formula & functional & remark & E$_{a}$ from the adsorbed reactant [eV] \\
\hline
loss of one Br atom from adsorbed TaBr$_{2}$ to the surface, forming TaBr* and Br*, on Al-terminated Al$_{3}$Ta(110) & r2SCAN+rVV10//rev-vdW-DF2 & the same calculation in rev-vdW-DF2 missed its lab check & 0.72 \\